Simulation summary

a La2O2S(0001)/Y2O3(110) stack was studied in r2SCAN+rVV10, where its work of separation equals 1.22 J/m², its shortest distance across equals 2.19 Å and its interface dipole equals 0.601 eV.

a CaBr2(100)/hexagonal CdSe(10-10) stack was studied in r2SCAN+rVV10, where its work of separation equals 0.450 J/m², its shortest distance across equals 2.81 Å and its interface dipole equals 0.901 eV.

Within r2SCAN+rVV10, a hexagonal GaN(10-10)/ZnSiN2(100) stack is found to have a work of separation of 4.36 J/m², a shortest distance across of 1.78 Å and an interface dipole of -0.0558 eV.

Within r2SCAN+rVV10, P3121 GaPO4(10-10) on Pca21 HfO2(210) is found to have a work of separation of 1.33 J/m², a shortest distance across of 1.77 Å and an interface dipole of 0.842 eV.

Within r2SCAN+rVV10, a MgO2H2(0001)/hexagonal MoS2(0001) stack is found to have a work of separation of 0.310 J/m², a shortest distance across of 2.79 Å and an interface dipole of -0.423 eV.

a NaCl(100)/InBr(010) stack was studied in r2SCAN+rVV10, where its work of separation equals 0.196 J/m², its shortest distance across equals 3.41 Å and its interface dipole equals -0.169 eV.

Within r2SCAN+rVV10, a LaGaO3(001)/cubic LaAlO3(110) stack is found to have a work of separation of 3.56 J/m², a shortest distance across of 1.89 Å and an interface dipole of 0.118 eV.

Within r2SCAN+rVV10, an InN(10-10)/LaSb5O12(10-11) stack is found to have a work of separation of 0.783 J/m², a shortest distance across of 2.14 Å and an interface dipole of -1.81 eV.

Within r2SCAN+rVV10, a body-centered cubic W(110)/t-HfO2(100) stack, coincidence cell 2 (remark: this method failed a lab check: work of separation) is found to have a work of separation of 2.00 J/m².

Fm-3m KBr(100) on I4/mmm Rb2CaH4(001) was studied in r2SCAN+rVV10, where its work of separation equals 0.362 J/m², its shortest distance across equals 2.93 Å and its interface dipole equals 0.895 eV.

Within r2SCAN+rVV10, a KTaO3(100)/ZnSe(100) stack, coincidence cell 2 is found to have a work of separation of 1.05 J/m², a shortest distance across of 1.86 Å and an interface dipole of -2.71 eV.

a CaZnF4(001)/SrZnF4(001) stack was studied in r2SCAN+rVV10, where its work of separation equals 1.38 J/m², its shortest distance across equals 2.35 Å and its interface dipole equals 0.223 eV.

a body-centered cubic W(100)/TeO3(12-32) stack was studied in r2SCAN+rVV10 (remark: this method failed a lab check: work of separation), where its work of separation equals 5.40 J/m².

Within r2SCAN+rVV10, a ZnAs(100)/t-ZrO2(001) stack is found to have a work of separation of 0.636 J/m², a shortest distance across of 2.04 Å and an interface dipole of 0.460 eV.

Within r2SCAN+rVV10, an Ir(100)/Ag(100) stack is found to have a work of separation of 3.15 J/m², a shortest distance across of 2.63 Å and a contact potential of 1.38 eV.

Pnma NiSi(001) on R32 Ni3S2(01-12) was studied in r2SCAN+rVV10, where its work of separation equals 2.80 J/m², its shortest distance across equals 2.20 Å and its contact potential equals -0.640 eV.